Formula; Space group; Case; Method; net atomic charge of He from Bader analysis, lowest-energy site in the fault [e]; Minimum He–B separation for the most stable site within the fault [Å]; Helium Bader net charge away from the fault (bulk-like site) [e]; Shortest He–B bond length far from the fault [Å]; Relaxation volume far from the fault [Å^3]
boron monoarsenide; No. 216; He interstitial at the (111) CTB, rotational twin, charge state 0; r2SCAN (VASP); -0.1; 2.226; -0.1; 2.113; 4.7